Calculated properties

Fe6GaGe [P4/mmm] | r2SCAN meta-GGA | volume-normalized absorption cross section of a small nanosphere in water (400–700 nm): 16 μm²/μm³ | volume-normalized absorption cross section of a small nanosphere in water (700–1350 nm): 6.9 μm²/μm³
Ir₂TiZrCa [I4̄m2, no. 119] | r2SCAN meta-GGA | Re(ε) at 633 nm: 4.7 | ε″(633 nm): 14
TbH3 [P-3c1] | r2SCAN meta-GGA | volume: 9.7 Å³ per atom
Ga₆MgLa [Pmm2, no. 25] | r2SCAN meta-GGA | number of 5d electrons per lanthanum atom in filled states: 2.3 | occupied La 5d band centre relative to EF: -2.49 eV | number of 4f electrons per lanthanum atom in filled states: 0.2 | occupied La 4f band centre relative to EF: -1.33 eV | number of 4s electrons per gallium atom in filled states: 1.2 | occupied Ga 4s band centre relative to EF: -5.83 eV